1. SrMgOTe (P63mc): GGA-PBEsol static dielectric constant 10.3